We ran TM on Hf5Ag in P4/mmm, no. 123 and found that its calculated energy band gap is 0.00 eV.